formula & case & theory & remark & result \\
\hline
2-atom Sn nucleus on a Ru(0001) substrate & minimum-energy configuration found, non-reacted with the surface & GGA-PBEsol & the same calculation in r2SCAN+rVV10 missed its lab check; the program warned about an electronic state & per-atom atomization energy of the supported cluster, to free atoms and the bare surface 4.87 eV \\
δ-ZnCl2(100) & reaction Zn(PMe3)* + PMe3(g) → Zn(PMe3)2* at a top Zn atom (originally bonded to 4 Cl), 1.82 nm² cell & HSE06-D3(BJ)//r²SCAN+rVV10 & not checked against measurements; a state may be metastable & ΔE of ligand uptake -0.81 eV \\
wurtzite Al0.67Sc0.33N with Y on 8.33% of the cation sites & (0001) film at -2% biaxial strain, one quasi-random Al28Sc16Y4N48 cell & GGA-PBEsol & the same calculation in r2SCAN+rVV10 missed its lab check & squared thickness-mode coupling factor k_t² 14.9 % \\
an isolated pair of neutral As and Hf atoms & lowest electronic state found, head-on collision, by centre-of-mass energy & scalar-relativistic MP2 & not checked against measurements; lacks spin-orbit coupling, which matters here & internuclear separation at closest approach for E = 1 eV 1.816 Å; internuclear separation at closest approach for E = 3 eV 1.752 Å; internuclear separation at closest approach for E = 10 eV 1.608 Å; internuclear separation at closest approach for E = 30 eV 1.400 Å; internuclear separation at closest approach for E = 100 eV 1.130 Å \\